{"compound": "RbTiBr3", "space_group": "P-1, #2", "method": "HSE06", "maximum absolute local magnetic moment on Ti (atomic-sphere integration) [μB]": 1.55}
{"compound": "ordered NbTe1.5S0.5", "space_group": "P3m1, #156", "method": "HSE06", "maximum absolute local magnetic moment on Nb (atomic-sphere integration) [μB]": 0.66}
{"compound": "AcNiOsO6", "space_group": "P312", "method": "HSE06", "maximum absolute local magnetic moment on Ni (atomic-sphere integration) [μB]": 1.69, "maximum absolute local magnetic moment on Os (atomic-sphere integration) [μB]": 0.46}
{"compound": "SrTaS3", "space_group": "Pnma, #62", "method": "HSE06", "maximum absolute local magnetic moment on Ta (atomic-sphere integration) [μB]": 0.23}
{"compound": "La4NiFe3O12", "space_group": "P-1, #2", "method": "HSE06", "maximum absolute local magnetic moment on Fe (atomic-sphere integration) [μB]": 3.96, "maximum absolute local magnetic moment on Ni (atomic-sphere integration) [μB]": 1.53}
{"compound": "C28H32Br2CuN8O2", "space_group": "P-1, #2", "method": "HSE06", "maximum absolute local magnetic moment on Cu (atomic-sphere integration) [μB]": 0.75}
{"compound": "KMnScF6", "space_group": "P-31c, #163", "method": "HSE06", "maximum absolute local magnetic moment on Mn (atomic-sphere integration) [μB]": 4.29}
{"compound": "KPbTiCl6", "space_group": "Cc", "method": "HSE06", "maximum absolute local magnetic moment on Ti (atomic-sphere integration) [μB]": 0.81}
{"compound": "Cs3Pb2CuF9", "space_group": "C2/m, #12", "method": "HSE06", "maximum absolute local magnetic moment on Cu (atomic-sphere integration) [μB]": 0.82}
{"compound": "BaNbF6", "space_group": "R-3m, #166", "method": "HSE06", "maximum absolute local magnetic moment on Nb (atomic-sphere integration) [μB]": 0.50}
{"compound": "Cs2IrBr2F4", "space_group": "I4/mmm, #139", "method": "HSE06", "maximum absolute local magnetic moment on Ir (atomic-sphere integration) [μB]": 0.55}
{"compound": "Na2CrSiO4(CO3)", "space_group": "P21/m", "method": "HSE06", "maximum absolute local magnetic moment on Cr (atomic-sphere integration) [μB]": 1.70}